Calculated properties

## pyrite-type MgO2, uniaxial [001] strain of +1.5%
MACE-MPA-0 (machine-learned potential) results
lowest q = 0 optical phonon frequency ν_opt (minus sign if imaginary): 179.2 cm-1

## monoclinic Mg2HfO4 in C2/m
PBEsol results
maximum zone-centre phonon frequency ω_max of the modelled cell: 717.0 cm-1